Computed values

At the r2SCAN+rVV10 level, P42/nmc-phase ZrO$_2$ whose cation sites are 6.25% Gd and whose O sites are 1.56% vacant, the vacancies compensating the dopant (polar-phase (111) in-plane lattice, ε$_∥$ = +2%, this phase in its lowest-energy epitaxial orientation, single quasirandom Zr$_{30}$Gd$_2$O$_{63}$ supercell) (remark: the tetragonal cell is distorted, and is tetragonal only on average) shows an effective coordination number of Gd of 7.6, a mean bond length of Gd of 2.357 Å, an effective coordination number of Zr of 6.4, a mean bond length of Zr of 2.150 Å, an effective coordination number of O of 3.3 and a mean bond length of O of 2.159 Å.
According to r2SCAN+rVV10, P42/nmc-phase Hf$_{0.5}$Zr$_{0.5}$O$_2$ whose cation sites are 6.25% Gd and whose O sites are 1.56% vacant, the vacancies compensating the dopant (polar-phase (111) in-plane lattice, ε$_∥$ = +2%, this phase in its lowest-energy epitaxial orientation, single quasirandom Hf$_{15}$Zr$_{15}$Gd$_2$O$_{63}$ supercell) (remark: the tetragonal cell is distorted, and is tetragonal only on average) has an effective coordination number of Gd of 7.6, a mean bond length of Gd of 2.357 Å, an effective coordination number of Hf of 6.2, a mean bond length of Hf of 2.115 Å, an effective coordination number of Zr of 6.6 and a mean bond length of Zr of 2.158 Å.